{"compound": "KScTe2 (potassium scandium telluride)", "space_group": "R-3m, No. 166", "method": "r2SCAN+rVV10", "remark": "no self-trapped carrier was found", "stabilisation energy of the self-trapped hole relative to the delocalised hole [eV]": 0.00}
{"compound": "ordered Mg0.5Cd0.5Se0.5S0.5", "space_group": "P3m1, No. 156", "method": "r2SCAN", "remark": "no self-trapped carrier was found", "stabilisation energy of the self-trapped hole relative to the delocalised hole [eV]": 0.00}
{"compound": "Mg4Nb2O9", "space_group": "P-3c1", "method": "r2SCAN", "stabilisation energy of the self-trapped hole relative to the delocalised hole [eV]": 0.827, "STH level depth [eV]": 2.18}
{"compound": "Ba3Si4P6", "space_group": "P21/m, No. 11", "method": "r2SCAN", "remark": "no self-trapped carrier was found", "stabilisation energy of the self-trapped hole relative to the delocalised hole [eV]": 0.00}
{"compound": "B2CS", "space_group": "I-42d, No. 122", "method": "r2SCAN", "remark": "no self-trapped carrier was found", "stabilisation energy of the self-trapped hole relative to the delocalised hole [eV]": 0.00}
{"compound": "InPS4", "space_group": "I-4", "method": "r2SCAN+rVV10", "remark": "no self-trapped carrier was found", "stabilisation energy of the self-trapped hole relative to the delocalised hole [eV]": 0.00}
{"compound": "orthorhombic zinc germanium nitride", "method": "r2SCAN", "remark": "no self-trapped carrier was found", "stabilisation energy of the self-trapped hole relative to the delocalised hole [eV]": 0.00}
{"compound": "Hg3BeTe4 (mercury beryllium telluride)", "space_group": "P-43m, No. 215", "method": "r2SCAN+rVV10", "remark": "no self-trapped carrier was found", "stabilisation energy of the self-trapped hole relative to the delocalised hole [eV]": 0.00}
{"compound": "AgGaOS", "space_group": "P21/c, No. 14", "method": "r2SCAN", "remark": "no self-trapped carrier was found", "stabilisation energy of the self-trapped hole relative to the delocalised hole [eV]": 0.00}
{"compound": "LiSrN (lithium strontium nitride)", "space_group": "P42/mmc, No. 131", "method": "r2SCAN", "remark": "no self-trapped carrier was found", "stabilisation energy of the self-trapped hole relative to the delocalised hole [eV]": 0.00}
{"compound": "spinel zinc thioaluminate", "method": "r2SCAN", "remark": "no self-trapped carrier was found", "stabilisation energy of the self-trapped hole relative to the delocalised hole [eV]": 0.00}
{"compound": "Rb2Sn3O7", "space_group": "P-1", "method": "r2SCAN", "stabilisation energy of the self-trapped hole relative to the delocalised hole [eV]": 0.89, "STH level depth [eV]": 1.99, "O-centered hole polaron level depth [eV]": 1.99}
{"compound": "Ba2MgO3 (barium magnesium oxide)", "space_group": "C2/c, No. 15", "method": "r2SCAN", "stabilisation energy of the self-trapped hole relative to the delocalised hole [eV]": 0.55, "hole hopping activation energy E_a [eV]": 0.18}
{"compound": "Cu2CdSiS4", "space_group": "Pmn21", "method": "r2SCAN", "remark": "no self-trapped carrier was found", "stabilisation energy of the self-trapped hole relative to the delocalised hole [eV]": 0.00}
{"compound": "triazidoheptazine", "space_group": "P63/m, No. 176", "method": "r2SCAN+rVV10", "remark": "no self-trapped carrier was found", "stabilisation energy of the self-trapped hole relative to the delocalised hole [eV]": 0.00}
{"compound": "MgScAlO4 (magnesium scandium aluminum oxide)", "space_group": "P21/m, No. 11", "method": "r2SCAN", "stabilisation energy of the self-trapped hole relative to the delocalised hole [eV]": 0.816, "STH level depth [eV]": 2.24}
{"compound": "ordered K0.5Li0.5F", "space_group": "C2/c, No. 15", "method": "r2SCAN+rVV10", "stabilisation energy of the self-trapped hole relative to the delocalised hole [eV]": 1.96, "STH level depth [eV]": 4.94, "hole hopping activation energy E_a [eV]": 0.27}
{"compound": "Mg3SeS2", "space_group": "Cc", "method": "r2SCAN", "stabilisation energy of the self-trapped hole relative to the delocalised hole [eV]": 0.31, "STH level depth [eV]": 0.90}
{"compound": "Zn2GeS4", "space_group": "I-4, No. 82", "method": "r2SCAN", "remark": "no self-trapped carrier was found", "stabilisation energy of the self-trapped hole relative to the delocalised hole [eV]": 0.00}
{"compound": "LiCu2PS4", "space_group": "Pmn21, No. 31", "method": "r2SCAN", "remark": "no self-trapped carrier was found", "stabilisation energy of the self-trapped hole relative to the delocalised hole [eV]": 0.00}
{"compound": "Ag2SiS3", "space_group": "P21/c, No. 14", "method": "r2SCAN", "remark": "no self-trapped carrier was found", "stabilisation energy of the self-trapped hole relative to the delocalised hole [eV]": 0.00}
{"compound": "copper zinc silicon sulfide", "space_group": "Pmn21, No. 31", "method": "r2SCAN", "remark": "no self-trapped carrier was found", "stabilisation energy of the self-trapped hole relative to the delocalised hole [eV]": 0.00}
{"compound": "tricadmium silicate", "space_group": "P4/nmm, No. 129", "method": "r2SCAN+rVV10", "stabilisation energy of the self-trapped hole relative to the delocalised hole [eV]": 0.35, "STH level depth [eV]": 1.18}
{"compound": "Ag2CdSiTe4", "space_group": "I-42m, No. 121", "method": "r2SCAN+rVV10", "remark": "no self-trapped carrier was found", "stabilisation energy of the self-trapped hole relative to the delocalised hole [eV]": 0.00}